formula & system & method & remark & minimum Al–Al bond length [angstrom] & longest Al–Al bond length [angstrom] & Al–Si bond length to the adsorbate [angstrom] \\
\hline
clean Al(111) & surface Al atom (bonded to 9 Al, and to Si of the adsorbate; 0.2 Å above the adsorbate-free surface's top heavy atom) beside reacted SiH2Cl2 (split into ClH2Si (on Al) and Cl (on Al)), adsorption density 0.91 nm⁻² & r2SCAN+rVV10 & other products may be lower & 2.84 & 2.93 & 2.48 \\